Calculated properties

At the MN12-SX level, MgPt<sub>6</sub>Ga intermetallic (space group P4/mmm, no. 123) shows a mean density of states in a window of roughly ±0.2 eV centred on E<sub>F</sub> of 0.474 states/eV per atom.
According to HISS, Cu<sub>8</sub>Al intermetallic (space group I4/mmm, no. 139) has a mean density of states in a window of roughly ±0.2 eV centred on E<sub>F</sub> of 0.232 states/eV per atom.
At the WC level, ZrSn<sub>2</sub> intermetallic (space group P6<sub>4</sub>22, no. 181) shows a mean density of states in a window of roughly ±0.2 eV centred on E<sub>F</sub> of 0.441 states/eV per atom.
At the PBEsol level, Pt3In (space group I4/mmm) (+2.4% uniaxial strain along [110], other dimensions held) shows a mean density of states in a window of roughly ±0.2 eV centred on E<sub>F</sub> of 0.905 states/eV per atom, an avg. Fermi velocity v<sub>F</sub> of 3.275 10⁵ m/s, a strain-induced change in total energy of 7.961 meV per atom and a stress along the uniaxial loading direction (positive for tension) of 6.292 GPa.
According to r²SCAN, Cu<sub>4</sub>CoAl<sub>5</sub> intermetallic (space group P4/mmm, no. 123) has a mean density of states in a window of roughly ±0.2 eV centred on E<sub>F</sub> of 0.216 states/eV per atom, a spin polarization ratio near the Fermi energy of 4.12 % and a maximum atom-resolved spin moment of 0.869 μ_B.
At the PBEsol level, MgIr2Ga2 (space group P4/mbm) shows a mean density of states in a window of roughly ±0.2 eV centred on E<sub>F</sub> of 0.249 states/eV per atom.
At the mBEEF level, titanium ruthenium molybdenum nitride (TiRu<sub>2</sub>MoN<sub>4</sub>) (space group P-3m1, no. 164) (at 6 GPa) shows a mean density of states in a window of roughly ±0.2 eV centred on E<sub>F</sub> of 0.826 states/eV per atom.
At the optPBE-vdW level, Co<sub>5</sub>Ni<sub>2</sub> intermetallic (space group I4/mmm, no. 139) (at 2 GPa) shows a mean density of states in a window of roughly ±0.2 eV centred on E<sub>F</sub> of 1.082 states/eV per atom, a spin polarization ratio near the Fermi energy of -72.65 % and a maximum atom-resolved spin moment of 1.624 μ_B.
At the LDA (VWN) level, IrAgCu2Al4 (space group P3m1) (+1.6% uniaxial strain along [0001]) shows a mean density of states in a window of roughly ±0.2 eV centred on E<sub>F</sub> of 0.236 states/eV per atom.
At the PBEsol level, molybdenum cobalt silicide (MoCo<sub>3</sub>Si<sub>4</sub>) (space group R3, no. 146) (+3% biaxial strain in the (10-10) plane, other dimensions held) shows a mean density of states in a window of roughly ±0.2 eV centred on E<sub>F</sub> of 0.782 states/eV per atom, a strain-induced change in total energy of 29.50 meV per atom and a mean biaxial stress (tension positive) of 12.54 GPa.
According to PBEsol, vanadium nickel silicide (VNi<sub>4</sub>Si<sub>5</sub>) (space group P3m1, no. 156) (on the lattice of VPt4Si5) has a mean density of states in a window of roughly ±0.2 eV centred on E<sub>F</sub> of 0.590 states/eV per atom.
At the HSE06 level, PtAl<sub>4</sub>Ga intermetallic (space group P4/mmm, no. 123) shows a mean density of states in a window of roughly ±0.2 eV centred on E<sub>F</sub> of 0.220 states/eV per atom.